Simulation summary

Rb4NaCr3Br12 in Im-3m was studied in r2SCAN+U+rVV10, where its field gradient Vzz (Rb) equals -0.02 ×10²¹ V/m², its field gradient Vzz (Na) equals 0.00 ×10²¹ V/m², its field gradient Vzz (Cr) equals 2.17 ×10²¹ V/m², its field gradient's asymmetry (Cr) equals 0.00, its quadrupole coupling size (Cr) equals 7.86 MHz and its highest NQR line (Cr) equals 3.93 MHz. Within DFT (r2SCAN), MgPd6Au2 in P42/mnm is found to have an electrons per atom (filled shells, Pd 4d) of 9.4, a band centre from the Fermi level (filled shells, Pd 4d) of -2.28 eV, an electrons per atom (filled shells, Au 5d) of 9.7 and a band centre from the Fermi level (filled shells, Au 5d) of -4.22 eV. Within r2SCAN+rVV10, NpHI6 in C2/m is found to have a distance to the next valence band of its spin of 0.34 eV. Within DFT (r2SCAN), KSrZnF6 in Imma is found to have a mean Bader basin volume (K) of 21.0 Å³, a mean Bader basin volume (Sr) of 16.6 Å³, a mean Bader basin volume (Zn) of 7.4 Å³ and a mean Bader basin volume (F) of 15.9 Å³. Within DFT (r2SCAN), AuGa2Mg8 in Immm, No. 71 is found to have an absorption of a small sphere in water (400 to 700 nm) of 8.1 μm²/μm³ and an absorption of a small sphere in water (700 to 1350 nm) of 3.3 μm²/μm³. Within DFT (r2SCAN), PtRh6W5 in Immm, No. 71 is found to have an absorption of a small sphere in water (400 to 700 nm) of 8.3 μm²/μm³ and an absorption of a small sphere in water (700 to 1350 nm) of 2.7 μm²/μm³. Within DFT (r2SCAN), B2La2Rh5Zn in P4/mbm, No. 127 is found to have a colour CIELAB (L*) of 74, a colour CIELAB (a*) of 2, a colour CIELAB (b*) of 3 and a colour CIELAB (C*) of 4. Within DFT (r2SCAN), AsCsO8P2 in P-3, No. 147 is found to have an electron mass (in the ab plane) of 1.4 m_e and an electron mass (along c) of 2.4 m_e.